First-principles data

fifth transition state in the aqueous cleavage of the Si-N bond of Si(OSiH3)2(NH2)-NHSiH3 (a cluster model of silicon oxynitride) by F⁻ with NH4⁺, 3 further explicit waters, etchant at 1 mol/L, its parts already together, associative path; at this point: H transfer by ωB97M-V/SMD//B3LYP-D4 -> Si-N Wiberg bond order (bond to the leaving group) 0.53, intrinsic atomic orbital charge on the central Si 1.80 e, intrinsic atomic orbital charge on the leaving N -1.06 e
fourth intermediate in the aqueous cleavage of the Si-N bond of Si(NH2)F2-N(SiH3)2 (a cluster model of silicon nitride) by HF2⁻ with NH4⁺, 3 further explicit waters, etchant at 1 mol/L, its parts already together, associative path; at this point: adduct by ωB97M-V/SMD//B3LYP-D4 -> Si-N Wiberg bond order (bond to the leaving group) 0.43, intrinsic atomic orbital charge on the central Si 1.95 e, intrinsic atomic orbital charge on the leaving N -1.10 e
third transition state in the aqueous cleavage of the Si-N bond of Si(OH)3-NHSi(OH)3 (a cluster model of silicon nitride) by F⁻ with NH4⁺, 3 further explicit waters, etchant at 1 mol/L, its parts already together, associative path; at this point: Si-N breaks by ωB97M-V/SMD//B3LYP-D4 -> Si-N Wiberg bond order (bond to the leaving group) 0.22, intrinsic atomic orbital charge on the central Si 1.93 e, intrinsic atomic orbital charge on the leaving N -0.99 e
fourth transition state in the aqueous cleavage of the Si-N bond of Si(OSiH3)(NH2)2-NHSiH3 (a cluster model of silicon oxynitride) by two HF, 3 further explicit waters, etchant at 1 mol/L, its parts already together, associative path; at this point: 2 H transfers by ωB97M-V/SMD//B3LYP-D4 -> Si-N Wiberg bond order (bond to the leaving group) 0.66, intrinsic atomic orbital charge on the central Si 1.79 e, intrinsic atomic orbital charge on the leaving N -1.19 e
SiF3-NHSi(CH3)3 in an aqueous medium, unreacted, with the bond to be attacked shown as a dash by ωB97M-V/SMD//B3LYP-D4 -> Si-N Wiberg bond order (bond to the leaving group) 0.89, intrinsic atomic orbital charge on the central Si 2.07 e, intrinsic atomic orbital charge on the leaving N -1.21 e, HOMO energy -10.010 eV, LUMO energy (may be a diffuse state) 0.775 eV
fourth intermediate in the aqueous cleavage of the Si-N bond of Si(OSiH3)(NH2)2-NHSiH3 (a cluster model of silicon oxynitride) by HF with H3PO4, 3 further explicit waters, etchant at 1 mol/L, its parts already together, associative path; at this point: adduct by ωB97M-V/SMD//B3LYP-D4 -> Si-N Wiberg bond order (bond to the leaving group) 0.46, intrinsic atomic orbital charge on the central Si 1.80 e, intrinsic atomic orbital charge on the leaving N -0.92 e, Si-F Wiberg bond order (new bond) 0.50
TS3 of the acid hydrolysis of the Si-N bond in Si(OH)3-NHSiH3 (a silicon nitride cluster model) with H3O⁺ in water, 4 further explicit waters, etchant at 1 mol/L, associative path; at this point: Si-N breaks by ωB97M-V/SMD//B3LYP-D4 -> Si-N Wiberg bond order (bond to the leaving group) 0.23, intrinsic atomic orbital charge on the central Si 1.90 e, intrinsic atomic orbital charge on the leaving N -0.97 e
2nd intermediate of H3O⁺-mediated acid hydrolysis of the Si–N bond of SiF3–N(CH3)SiH3 (cluster model, SiCN) in aqueous solution, 3 further explicit waters, etchant at 1 mol/L, associative path; at this point: adduct by ωB97M-V/SMD//B3LYP-D4 -> Si-N Wiberg bond order (bond to the leaving group) 0.54, intrinsic atomic orbital charge on the central Si 2.01 e, intrinsic atomic orbital charge on the leaving N -0.81 e, Si-O Wiberg bond order (new bond) 0.63